Calculated properties

Q: What does TASK give for silica (No. 182)?
A: The calculated band gap is 8.59 eV.
Experimentally, SiO2 (quartz, P3121) has a band gap of 9.0 eV (approximate).

Q: What does rSCAN give for LiScSe2 (No. 164)?
A: The calculated Eg (direct) is 2.263 eV.

Q: What does GFN1-xTB (tight binding) give for ordered AlP0.75As0.25 (No. 160) (-1.5% biaxial strain in the (0001) plane)?
A: The elastic strain energy is 4.681 meV atom⁻¹ and the average in-plane stress (tensile positive) is -2.390 GPa.

Task: estimate the LDA result for ScNi4Cu (No. 216) (at 2 GPa).
Answer: mean atomic volume 11.5 Å^3/atom